Q: What does PBEsol give for a neutral native N interstitial (N_i) in hexagonal Ti4SnN2O (space group P-6m2) (32-atom cell)?
A: The DOS within ~0.4 eV of E_F is 0.468 states/eV per atom.

Task: estimate the r²SCAN result for neutral W on the vanadium site (W_V) in tetragonal VW2MoSi8 (space group P4/mmm) (48-atom cell).
Answer: DOS within ~0.4 eV of E_F 0.199 states/eV per atom

Task: estimate the PBEsol result for tetragonal ZrTiAg (space group P4/nmm).
Answer: lowest optical phonon frequency at Γ (imaginary shown as negative) 92.23 1/cm

Q: What does PET-MAD-S 1.6 (machine-learned potential) give for the (11-20) surface of Y4PtZn2Al (space group R-3m) (9.9 Å film)?
A: The specific surface energy is 1.10 J/m².